Calculated properties

NiSi, (001)-oriented film, about 11 Å thick, with cobalt in place of the outermost nickel by PBEsol => electronic density of states near the Fermi level (within about 0.2 eV) 0.364 states/eV per atom
tetragonal Na$_{4}$SnS$_{4}$(001) in P$\bar{4}$2$_{1}$c, slab thickness = 13.9 Å by PET-OMat-S (machine-learned potential) => surface energy γ 0.34 J/m2
tetragonal Mo$_{2}$CuNiAl$_{8}$ in P4/mmm, neutral Mo vacancy (next to 8 Al and 2 Ni), vs. pure elements, 24 atoms/cell by PBEsol => defect formation enthalpy ΔH$_{f}$ 3.10 eV
SrSnP, (100)-oriented film, ~9 Å thick, indexed on the ordered crystal's axes by PBEsol => unit-cell edge length a 4.325 angstrom, unit cell dimension b 8.892 angstrom, avg. NN distance r$_{NN}$ 2.622 angstrom, thickness t measured between outermost atomic centres 6.413 angstrom
LuH3O3 in P63, Ca substituting for Lu, 1 in 4 by PBEsol (remark: doubtful: the moment doesn't fit the electron count, so bands are partly filled on this k-mesh) => total spin moment m$_{s}$ of the cell 0.579 μ_B, maximum local spin moment 0.042 μ_B
SnPb2Mg3Se6 in C2/m, (010) surface, 12.4 Å film by PBEsol => ionization energy 4.29 eV
monoclinic Ga$_{2}$PAs(001) in C2/m, slab thickness = 6.7 Å by LDA => conduction band minimum below the vacuum level 4.52 eV
hexagonal NaScAg$_{2}$As$_{2}$ in P$\bar{6}$2m, Ca dopant on a Sc site, site fraction 1/6 by PBE => unit-cell edge length a 7.058 angstrom, c lattice constant 8.478 angstrom, doped-site bond distance d$_{avg}$, averaged over the 15 nearest neighbours 3.280 angstrom, ΔV/V (per-atom volumes) 0.816 %
rhombohedral LiCdO$_{2}$(11$\bar{2}$0) in R$\bar{3}$m, slab thickness = 8.0 Å by PBEsol => calculated band gap E$_{g}$ 0.00 eV
tetragonal Hf$_{3}$CN$_{2}$ in I4/mmm, neutral O interstitial defect, 30-atom host supercell by r2SCAN => maximum atomic displacement in the host lattice 0.287 angstrom
orthorhombic BaI2 in Pnma, (010) surface, 10.9 Å film by optB88-vdW => conduction band minimum below the vacuum level 2.69 eV
hexagonal-diamond Ge in P63/mmc, Sn substituting for Ge, 1 in 36 by r2SCAN (remark: doubtful: it includes the strain energy of another functional's geometry) => substitution energy 0.29 eV